Simulation summary

At the DFT (PBEsol) level, cubic InPt₇ in Fm3̄m shows a lowest optical phonon frequency at Γ (imaginary shown as negative) of 80.36 cm^-1, an electron-phonon coupling constant λ of 0.381 and an electron mean free path (EMFP) at 300 K of 5.329 nm.